Simulation summary

At the DFT-LDA level, IrIn$_3$ [P4$_2$/mnm] shows a volume of 21.6 Å³/atom.
At the GFN1-xTB (tight binding) level, AlB$_3$N$_2$P$_2$ [P3m1] (at 1 GPa) shows a volume of 10.0 Å³/atom.